- AgNiCrF6 in P-31c: r2SCAN+U and HSE06 highest polar longitudinal frequency 592 cm-1
- CuInCr4Se8 in F-43m, at 300 K: r²SCAN median free path (heat carriers) 85 nm, median speed (heat carriers) 2.3 km/s, median lifetime (heat carriers) 32 ps